DFT results

According to r2SCAN with HSE06 band edges, a native fluorine interstitial in rutile-type zinc(II) fluoride (in the growth limit that most favours this defect) has a formation energy with Fermi level at valence band top (charge 0) of 2.27 eV and a formation energy with Fermi level at valence band top (charge -1) of 4.13 eV. According to DFT (r2SCAN), a neutral zirconium monovacancy in Zr3Co (Cmcm) (8f (0, 0.37, 0.06), under zirconium-rich growth conditions) has a formation energy of 2.98 eV. According to DFT (r2SCAN), a chemically disordered alloy of Lu2Ru1.75Ti0.25O7 (Fd-3m) has a formation energy of -2.56 eV per atom. According to hybrid DFT (HSE06), a BaGe2P2(100) slab (P42mc) (terminated by half a plane of Ba over Ge, from the bulk band edges) has an electron affinity of 1.22 eV. According to RPA+ on HSE06's orbitals, oxygen interstitial migration in zinc-blende cadmium(II) telluride (q = 0) (remark: this method missed its lab check) has a migration barrier (in all three dimensions) of 1.01 eV. According to r2SCAN+rVV10 with HSE06 band edges, an antimony monovacancy in InSbS3 (Pnma) (in the growth limit that most favours this defect) (remark: further charges may be stable) has a formation energy with Fermi level in mid gap of 1.52 eV. According to DFT (r2SCAN), an Ag6CrSiO8(112) slab (I41/amd) (terminated by Ag over AgO2) has a tensile surface stress averaged over directions of -0.6 N/m. At the r2SCAN with HSE06 band edges level, fluorine on the sulfur site in stannite-type CuZn2GaS4 (in the growth limit that most favours this defect) shows a formation energy with Fermi level at valence band top (charge +1) of 0.26 eV, a formation energy with Fermi level at valence band top (charge 0) of 2.17 eV and a formation energy with Fermi level at valence band top (charge -1) of 3.71 eV. At the r2SCAN with HSE06 band edges level, boron on the silicon site in moganite (silicon(IV) oxide) (8f site at (0.17, 0.25, 0.15), most favorable growth conditions for the defect) (remark: further charges may be stable) shows a formation energy with Fermi level in mid gap of 0.71 eV. According to r2SCAN+rVV10 with HSE06 band edges, Cd vacancy in Cs2CdSn3Se8 (P212121) (remark: further charges may be stable) has a unpaired electrons (charge +2) of 0.00, a unpaired electrons (charge +1) of 1, a unpaired electrons (charge 0) of 0.00 and a unpaired electrons (charge -2) of 0.00. According to DFT (r2SCAN), the (111) surface of Ba3Ga2N4 (Pnna) (ending in Ba over Ga and N, from the bulk band edges) has an electron affinity of 0.11 eV. According to DFT (r2SCAN), a SrSi2B2O8(001) slab (Pnma) (terminated by 2 O over SrB2O) has a filled surface states above valence top of 0.79 eV, an empty surface states below conduction bottom of 0.15 eV and a tensile surface stress averaged over directions of -0.2 N/m. At the hybrid DFT (HSE06) level, a Na2NiCrF7(011) slab (Imma) (terminated by F (out of 3 F) over F, from the bulk band edges) shows an ionization potential of 8.87 eV. At the r2SCAN with HSE06 band edges level, nitrogen on the oxygen site in Ca4NiO6 (R-3c) shows a transition level above valence band (+1/0) of 1.20 eV, a transition level below conduction band (+1/0) of 1.84 eV, a transition level above valence band (0/-1) of 2.43 eV and a transition level below conduction band (0/-1) of 0.61 eV. At the r2SCAN with HSE06 band edges level, an aluminum monovacancy in GaAl2N3 (Cm) (2a (0.39, 0, 0.28)) shows a zero phonon line (electron capture at charge -2) of 1.77 eV, a relaxation energy (electron capture at charge -2) of 0.70 eV, a mean phonon energy (electron capture at charge -2) of 82 meV, a lower bound on the Huang Rhys factor (electron capture at charge -2) of 8.5, a classical barrier to nonradiative capture (electron capture at charge -2) of 0.41 eV and an emission peak if radiative (electron capture at charge -2) of 1.07 eV. At the hybrid DFT (HSE06) level, an arsenic monovacancy in Sr3AlAs3 (Cmce) (Wyckoff site 16g, x = 0.16, y = 0.2, z = 0.62) (remark: further charges may be stable) shows a transition level above valence band (+3/+2) of 0.11 eV, a transition level below conduction band (+3/+2) of 1.47 eV, a transition level above valence band (+2/+1) of 0.51 eV and a transition level below conduction band (+2/+1) of 1.08 eV. According to DFT (r2SCAN), a self-localized electron in scheelite-type lutetium vanadate has a trapping energy of 0.50 eV, a level below conduction band of 1.30 eV, a distortion energy of 0.80 eV and a hopping barrier of 0.23 eV. At the DFT (r2SCAN) level, indium interstitial migration in hexagonal lanthanum sesquioxide (q = +1) shows a migration barrier (within the (0 0 1) plane) of 0.73 eV and a upper bound on the migration barrier (in all three dimensions) of 2.09 eV. According to hybrid DFT (HSE06), a SrSnF6(110) slab (Fm-3m) (terminated by 2 F over SrSnF2, from the bulk band edges) has an ionization potential of 11.29 eV. According to r2SCAN+rVV10, the (01-12) surface of Bi8Se3 (R-3m) (ending in half a plane of Se over Bi) has a surface energy of 0.64 J/m². At the r2SCAN with HSE06 band edges level, As on Ge's site in Ge5Si11 (Cm) (site 2a at 0.87 0 0.06, in the growth that favours it most) shows a formation energy with Fermi level in mid gap of 0.45 eV. At the r2SCAN with HSE06 band edges level, Mo on As's site in NbO(AsO4) (P4/n) (in the growth that favours it most) (remark: further charges may be stable) shows a formation energy with Fermi level at valence band top (charge +1) of -2.77 eV and a formation energy with Fermi level at valence band top (charge 0) of 1.16 eV. According to DFT (r2SCAN), the (100) surface of Sr2NiPt3Al4 (P-4m2) (ending in SrNiPtAl2 over SrPt2Al2) has a work function of 3.64 eV. According to DFT (r2SCAN), a chemically disordered alloy of La0.5Dy1.5O3 (Ia-3) has a mixing energy of 20.0 meV/atom, an interaction parameter of 0.267 eV per shared site, a density of 7.64 g/cm³ and a volume above Vegard's law of -0.1 %.